With harmonic transition-state theory on RPBE//rev-vdW-DF2, we obtain for the surface dissociation step Al(CH3)3I* + * → Al(CH3)3* + I* on Al/Sc-terminated Al3Sc(111) (remark: an adsorbate has partly split) a log10 of the rate constant of the forward reaction in s⁻¹ at 200 °C of 10.1, a log10 of the rate constant of the forward reaction in s⁻¹ at 300 °C of 10.4 and a log10 of the rate constant of the forward reaction in s⁻¹ at 400 °C of 10.7.
With harmonic transition-state theory on r2SCAN+rVV10//rev-vdW-DF2, we obtain for the reaction Ru(Me-amd)2* → Ru(CH3NC(CH2)NCH3)(Me-amd)* + H* on Ru(10-11) (Me-amd: N,N'-dimethylacetamidinate) (remark: the same calculation in rev-vdW-DF2 missed its lab check on barriers) a log10 of the rate constant of the forward reaction in s⁻¹ at 200 °C of 11.9, a log10 of the rate constant of the forward reaction in s⁻¹ at 300 °C of 12.1, a log10 of the rate constant of the forward reaction in s⁻¹ at 400 °C of 12.2 and a log10 of the reverse rate constant in s⁻¹ at 300 °C, per site at unit coverages of 6.2.
Calculations on the reaction CHCH(C)O* → CHCHO* + C* on Mo(111) with harmonic transition-state theory on r2SCAN+rVV10//rev-vdW-DF2 (remark: the same calculation in rev-vdW-DF2 missed its lab check on barriers) yield a log10 of the rate constant of the forward reaction in s⁻¹ at 200 °C of 3.4, a log10 of the rate constant of the forward reaction in s⁻¹ at 300 °C of 5.1, a log10 of the rate constant of the forward reaction in s⁻¹ at 400 °C of 6.4 and a log10 of the reverse rate constant in s⁻¹ at 300 °C, per site at unit coverages of 6.0.
With harmonic transition-state theory on rev-vdW-DF2, we obtain for CHCHCHCHCCHO* + O* -> CCHCHCHCCHO* + OH* on Ir (211) (remark: this method missed its lab check on barriers; a much lower path may exist) a log10 k_fwd (s⁻¹ per site, unit coverages) at 200 °C of -10.6, a log10 k_fwd (s⁻¹ per site, unit coverages) at 300 °C of -6.3, a log10 k_fwd (s⁻¹ per site, unit coverages) at 400 °C of -3.3 and a log10 of the reverse rate constant in s⁻¹ at 300 °C, per site at unit coverages of -3.6.
Calculations on the reaction CH3C* → CH3* + C* on Si-terminated NiSi2(111) with harmonic transition-state theory on r2SCAN+rVV10//rev-vdW-DF2 (remark: the same calculation in rev-vdW-DF2 missed its lab check on barriers; a stray imaginary mode, so a lower structure may lie near) yield a log10 of the rate constant of the forward reaction in s⁻¹ at 200 °C of -10.5, a log10 of the rate constant of the forward reaction in s⁻¹ at 300 °C of -6.2, a log10 of the rate constant of the forward reaction in s⁻¹ at 400 °C of -3.2 and a log10 of the reverse rate constant in s⁻¹ at 300 °C, per site at unit coverages of -3.0.
Calculations on bond scission in adsorbed SiH2Br2 yielding SiHBr2* + H* on the Si/Ti-terminated (131) plane of the C54 polymorph of TiSi2 (Miller indices for a < b < c) with harmonic transition-state theory on rev-vdW-DF2 (remark: this method missed its lab check on barriers; an adsorbate has partly split; the barrier may be too low, as DFT didn't follow the whole path; it probably has a faster way to split) yield a log10 of the rate constant of the forward reaction in s⁻¹ at 200 °C of 10.2, a log10 of the rate constant of the forward reaction in s⁻¹ at 300 °C of 10.7 and a log10 of the rate constant of the forward reaction in s⁻¹ at 400 °C of 11.1.
With harmonic transition-state theory on r2SCAN+rVV10//rev-vdW-DF2, we obtain for CH3OH* dissociation to CH2OH* + H* on CO/Rh(111) with 9.9 CO species/nm² (A = 1.01 nm²) (remark: the same calculation in rev-vdW-DF2 missed its lab check on clean surfaces' barriers; the barrier may be too high, as the path starts above the reactants' lowest state; the slab's lower magnetic state isn't used) a log10 of the rate constant of the forward reaction in s⁻¹ at 200 °C of 3.6, a log10 of the rate constant of the forward reaction in s⁻¹ at 300 °C of 5.3, a log10 of the rate constant of the forward reaction in s⁻¹ at 400 °C of 6.5 and a log10 of the reverse rate constant in s⁻¹ at 300 °C, per site at unit coverages of 9.5.
Calculations on the conversion of adsorbed Si3H8 and adsorbed chlorine into adsorbed SiH3SiH2SiH2 and adsorbed HCl on Ni/Si-terminated NiSi(111) with harmonic transition-state theory on rev-vdW-DF2 (remark: this method missed its lab check on barriers) yield a log10 k_fwd (s⁻¹ per site, unit coverages) at 200 °C of -0.5, a log10 k_fwd (s⁻¹ per site, unit coverages) at 300 °C of 1.6, a log10 k_fwd (s⁻¹ per site, unit coverages) at 400 °C of 3.1 and a log10 of the reverse rate constant in s⁻¹ at 300 °C, per site at unit coverages of 7.5.
Calculations on the elementary step Si(CH3)2(OC(CH3)(CHC(CH3)(O)))* → Si(CH3)2* + acac* over Co(0001) (acac: acetylacetonate) with harmonic transition-state theory on RPBE//rev-vdW-DF2 yield a log10 of the rate constant of the forward reaction in s⁻¹ at 200 °C of 5.4, a log10 of the rate constant of the forward reaction in s⁻¹ at 300 °C of 6.8, a log10 of the rate constant of the forward reaction in s⁻¹ at 400 °C of 7.8 and a log10 of the reverse rate constant in s⁻¹ at 300 °C, per site at unit coverages of 5.8.
With harmonic transition-state theory on rev-vdW-DF2, we obtain for dissociation of adsorbed SiClF3 into SiF3* and Cl* on Si-terminated t-MoSi2(112) (tetragonal) (remark: this method missed its lab check on barriers) a log10 of the rate constant of the forward reaction in s⁻¹ at 200 °C of 6.0, a log10 of the rate constant of the forward reaction in s⁻¹ at 300 °C of 7.0, a log10 of the rate constant of the forward reaction in s⁻¹ at 400 °C of 7.7, a log10 of the reverse rate constant in s⁻¹ at 300 °C, per site at unit coverages of -3.3 and a log10 of the reactive sticking coefficient at 300 °C of -6.5.
Calculations on the reaction CF2C(O)O* → CFC(O)O* + F* on Cu(111) with harmonic transition-state theory on rev-vdW-DF2 (remark: this method missed its lab check on barriers) yield a log10 of the rate constant of the forward reaction in s⁻¹ at 200 °C of 6.2, a log10 of the rate constant of the forward reaction in s⁻¹ at 300 °C of 7.5, a log10 of the rate constant of the forward reaction in s⁻¹ at 400 °C of 8.4 and a log10 of the reverse rate constant in s⁻¹ at 300 °C, per site at unit coverages of 7.6.